DFT results

With HSE06+D3, we obtain for TeO3 in C2/m, monoclinic a lattice constant a of 5.141 Å, a lattice constant b of 8.902 Å, a lattice constant c of 5.147 Å, a density of 5.244 g/cm³, a mean distance to the nearest neighbour of 1.930 Å and a β of the conventional cell of 109.2 °. Experiment gives TeO3 (R-3c) a density of 5.07 g/cm³.
With r²SCAN, we obtain for a gallium-on-indium substitution in K2TlInO4 in P2/m, monoclinic (1 in every 4 substituted) a lattice constant a of 5.807 Å, a lattice constant b of 3.342 Å, a lattice constant c of 6.395 Å, a mean distance from the doped site to its 6 nearest neighbours of 2.088 Å and a change in volume per atom of -1.972 %.
With r²SCAN, we obtain for Ga substituting for Al in Zr2Al2Si2C5 in R-3m (25% Ga) a lattice constant a of 3.280 Å, a lattice constant c of 40.91 Å, a mean distance from the doped site to its 3 nearest neighbours of 1.933 Å and a change in volume per atom of 0.746 %.
Calculations on an indium-on-germanium substitution (4-fold site) in La2Zn4SnGe3 in C222, orthorhombic (1 in every 9 substituted) with GGA-PBEsol yield a lattice constant a of 6.344 Å, a lattice constant b of 6.315 Å, a lattice constant c of 10.16 Å, a mean distance from the doped site to its 4 nearest neighbours of 2.711 Å and a change in volume per atom of 0.905 %.
With r²SCAN, we obtain for CsRhSe2 in R3m, rhombohedral a lattice constant a of 3.901 Å and a lattice constant c of 23.38 Å.
With r²SCAN, we obtain for nickel on a lattice site (14-fold site) in Ti in P6/mmm, hexagonal (1 in every 36 substituted) a lattice constant a of 4.553 Å, a lattice constant c of 2.798 Å, a mean distance from the doped site to its 14 nearest neighbours of 2.927 Å and a change in volume per atom of -1.575 %.
With r²SCAN, we obtain for V3Mo2Pd in P4/mmm, tetragonal a lattice constant a of 3.079 Å, a lattice constant c of 9.080 Å, a density of 8.706 g/cm³, a mean distance to the nearest neighbour of 2.617 Å and a shortest distance between two atoms of 2.581 Å.
Calculations on Ti9NbZn2 in P4/mmm, tetragonal with r²SCAN yield a lattice constant a of 4.025 Å and a lattice constant c of 12.28 Å.
With r²SCAN, we obtain for an indium-on-zinc substitution (next to 2 S and 2 Se) in Zn3SSeTe in C2, monoclinic (1 in every 15 substituted) a lattice constant a of 5.803 Å, a lattice constant b of 17.12 Å, a lattice constant c of 4.138 Å, a mean distance from the doped site to its 4 nearest neighbours of 2.704 Å and a change in volume per atom of 2.544 %.
With r²SCAN, we obtain for a lanthanum-on-zirconium substitution in ZrGe2O6 in C2/c, monoclinic (1 in every 4 substituted) a lattice constant a of 10.39 Å, a lattice constant b of 9.396 Å, a lattice constant c of 5.618 Å, a mean distance from the doped site to its 6 nearest neighbours of 2.413 Å and a change in volume per atom of 1.399 %.
With r²SCAN, we obtain for an yttrium-on-titanium substitution (site 3 of 3) in Ba2Ti6O13 in C2/m, monoclinic (1 in every 12 substituted) a lattice constant a of 15.38 Å, a lattice constant b of 3.961 Å, a lattice constant c of 9.099 Å, a mean distance from the doped site to its 6 nearest neighbours of 2.225 Å and a change in volume per atom of 2.886 %.
With GGA-PBEsol, we obtain for a titanium-on-iron substitution in Fe2B in I4/mcm, tetragonal (1 in every 16 substituted) a lattice constant a of 5.007 Å, a lattice constant c of 4.191 Å, a mean distance from the doped site to its 15 nearest neighbours of 2.500 Å and a change in volume per atom of 1.813 %.
With r²SCAN, we obtain for a hafnium-on-zinc substitution in chalcopyrite ZnSiAs2 (doped with 25% hafnium) a lattice constant a of 5.694 Å, a lattice constant c of 11.02 Å, a mean distance from the doped site to its 4 nearest neighbours of 2.573 Å and a change in volume per atom of 4.005 %.
With r2SCAN+rVV10, we obtain for a silver-on-germanium substitution in GeSb4S7 in P21/m, monoclinic (1 in every 4 substituted) a lattice constant a of 11.32 Å, a lattice constant b of 3.798 Å, a lattice constant c of 13.95 Å, a mean distance from the doped site to its 3 nearest neighbours of 2.657 Å and a change in volume per atom of -0.733 %.
Calculations on NiAuSn4 in P4/mmm, tetragonal with r²SCAN yield a lattice constant a of 4.532 Å, a lattice constant c of 6.635 Å, a density of 8.899 g/cm³, a mean distance to the nearest neighbour of 2.763 Å and a shortest distance between two atoms of 2.740 Å.
Calculations on MnPd6Bi in P4/mmm with r²SCAN yield a lattice constant a of 4.013 Å and a lattice constant c of 7.969 Å.
With HSE, we obtain for a ruthenium-on-zinc substitution in trirutile ZnTa2O6 (1 in every 4 substituted) a lattice constant a of 4.770 Å, a lattice constant c of 9.106 Å, a mean distance from the doped site to its 6 nearest neighbours of 2.111 Å and a change in volume per atom of 0.148 %.
Calculations on a ruthenium-on-gallium substitution in chalcopyrite CuGaSe2 (1 in every 8 substituted) with r²SCAN yield a lattice constant a of 5.614 Å, a lattice constant c of 11.04 Å, a mean distance from the doped site to its 4 nearest neighbours of 2.401 Å and a change in volume per atom of -0.435 %.
Calculations on Cu2SiTe3 in Cm, monoclinic with r²SCAN yield a lattice constant a of 7.265 Å, a lattice constant b of 12.50 Å and a lattice constant c of 4.231 Å.
With r²SCAN, we obtain for a hafnium-on-calcium substitution (15-fold site) in Ca3Cu8Ga3 in P-1, triclinic (1 in every 6 substituted) a lattice constant a of 4.158 Å, a lattice constant b of 7.822 Å, a lattice constant c of 7.880 Å, a mean distance from the doped site to its 15 nearest neighbours of 2.957 Å and a change in volume per atom of -2.512 %.
Calculations on a germanium-on-phosphorus substitution (next to 3 Ga and 1 In) in InGa3P2As2 in R3m, rhombohedral (1 in every 8 substituted) with r²SCAN yield a lattice constant a of 4.000 Å, a lattice constant c of 39.77 Å, a mean distance from the doped site to its 4 nearest neighbours of 2.456 Å and a change in volume per atom of 0.581 %.
With GGA-PBEsol, we obtain for a silicon-on-aluminum substitution (site 1 of 5) in Ga3Al5As4Sb4 in P1, triclinic (1 in every 10 substituted) a lattice constant a of 4.201 Å, a lattice constant b of 9.341 Å, a lattice constant c of 11.05 Å, a mean distance from the doped site to its 4 nearest neighbours of 2.536 Å and a change in volume per atom of -0.157 %.
Calculations on FrRbK2Cl4 in P2/m with r²SCAN yield a lattice constant a of 8.052 Å, a lattice constant b of 4.630 Å, a lattice constant c of 8.135 Å, a density of 3.063 g/cm³, a mean distance to the nearest neighbour of 3.220 Å and a β of the conventional cell of 109.2 °.
Calculations on a palladium-on-iron substitution in Heusler MnFe2Si (1 in every 16 substituted) with GGA-PBEsol yield a lattice constant a of 5.554 Å, a mean distance from the doped site to its 8 nearest neighbours of 2.482 Å and a change in volume per atom of 1.884 %.
Calculations on a scandium-on-yttrium substitution in Ca3LaY3Te8 in R-3m, rhombohedral (1 in every 6 substituted) with r²SCAN yield a lattice constant a of 8.788 Å, a lattice constant c of 21.88 Å, a mean distance from the doped site to its 6 nearest neighbours of 3.023 Å and a change in volume per atom of -0.957 %.
Calculations on a gallium-on-indium substitution in CuInSn2 in P4/mmm, tetragonal (doped with 25% gallium) with r²SCAN (remark: doubtful: the k-mesh, or the interpolation on it, may be too coarse) yield a lattice constant a of 3.309 Å, a lattice constant c of 8.122 Å and a mean distance from the doped site to its 12 nearest neighbours of 3.342 Å.
With r²SCAN, we obtain for an oxygen-on-nitrogen substitution in H4MnAs3NS6 in R3, rhombohedral (1 in every 4 substituted) a lattice constant a of 9.127 Å, a lattice constant c of 11.18 Å, a mean distance from the doped site to its 4 nearest neighbours of 1.324 Å and a change in volume per atom of -2.313 %.
With r²SCAN, we obtain for a selenium-on-carbon substitution (6-fold site) in Al6C3N2 in R-3m, rhombohedral (1 in every 12 substituted) a lattice constant a of 3.303 Å, a lattice constant c of 40.69 Å, a mean distance from the doped site to its 6 nearest neighbours of 2.528 Å and a change in volume per atom of 3.994 %.
Calculations on LaPtAs in P63/mmc, hexagonal with r²SCAN yield a lattice constant a of 4.379 Å and a lattice constant c of 16.27 Å.
With HSE, we obtain for Li2NbO3 in C2/m, monoclinic a lattice constant a of 5.207 Å, a lattice constant b of 8.790 Å and a lattice constant c of 5.234 Å.
With r²SCAN, we obtain for Ir7Al in Immm a lattice constant a of 5.421 Å, a lattice constant b of 5.428 Å, a lattice constant c of 7.666 Å, a density of 20.20 g/cm³, a mean distance to the nearest neighbour of 2.711 Å and a mean distance from Al to its 12 nearest neighbours of 2.712 Å.
With GGA-PBEsol, we obtain for Hf2Fe3Sn in P63/mmc, hexagonal a lattice constant a of 5.055 Å, a lattice constant c of 8.229 Å, a density of 11.73 g/cm³, a mean distance to the nearest neighbour of 2.577 Å and a shortest distance between two atoms of 2.334 Å.